Calculated properties

At the r2SCAN level, Sn_In-F complex near the a-HfO2/a-In2O3 interface (6.6 Å deep in a-In2O3, measured from interface 1) (remark: one site in one model; the passivant doesn't stay bonded at the defect; includes a wider rearrangement of the stack; not checked against measurements) shows a binding energy (positive if bound) relative to a free F atom (charge +1 before and after) of 1.91 eV, a binding energy (positive if bound) relative to a free F atom (Fermi level at the VBM of amorphous In2O3) of 3.50 eV and a binding energy (positive if bound) relative to a free F atom (Fermi level at mid-gap of amorphous In2O3) of 2.94 eV.